Simulation summary

When Pt3PdBa9 [P2_1/m] is calculated with r²SCAN, the average volume per atom is 44.9 Å³/atom.
We ran r²SCAN on FrCmO2 [P6_3/mmc] and found that its average volume per atom is 20.5 Å³/atom.
When KNp4O12 [C2/m] is calculated with r2SCAN+U, the average volume per atom is 17.4 Å³/atom.
We ran r²SCAN on AlInSr4 [P-1] and found that its average volume per atom is 41.6 Å³/atom.
When AgMg2BaSi [I4mm] is calculated with r²SCAN, the average volume per atom is 25.2 Å³/atom.
When CuPdLa2As2O2 [P-4m2] is calculated with r²SCAN, the average volume per atom is 18.4 Å³/atom.
We ran r²SCAN on EuSbO4 [P2_1/c] and found that its average volume per atom is 12.9 Å³/atom.
When Zn5Ag4Pt [P4/mmm] is calculated with r²SCAN, the average volume per atom is 15.3 Å³/atom.
When Bi2PtMg8 [C2/m] is calculated with r²SCAN, the average volume per atom is 24.4 Å³/atom.
We ran r2SCAN+U on Np3AlRb2O12 [C2/m] and found that its average volume per atom is 16.6 Å³/atom.
We ran r²SCAN on Ga4Pt3MgLa2 [P-4m2] and found that its average volume per atom is 20.1 Å³/atom.
We ran r2SCAN+rVV10 on InCaRbBr6 [P-31c] and found that its average volume per atom is 36.4 Å³/atom.
When LaBa2TlSe4 [P2/m] is calculated with r2SCAN+rVV10, the average volume per atom is 33.4 Å³/atom.
We ran r²SCAN on UTh2Ba3N6 [C2/m] and found that its average volume per atom is 19.0 Å³/atom.
When CuAgBr3 [C2/c] is calculated with r2SCAN+U+rVV10, the average volume per atom is 25.2 Å³/atom.
When GaCo2Ca [R-3m] is calculated with r²SCAN, the average volume per atom is 18.8 Å³/atom.